At the r2SCAN+rVV10 level, a full inhibitor layer of isopropanol (bound by iPrOH → C3H7O* + ½ H2) on clean molybdenum (110) surface (surface cell area 1.54 nm², 3.9 molecules nm⁻²) (remark: this method missed its lab check on layers' densities and losses; the full layer's count is a toss-up) shows an average ΔE of reaction per molecule of -1.92 eV and a re-adsorption reaction energy of the least strongly bound molecule of -1.63 eV.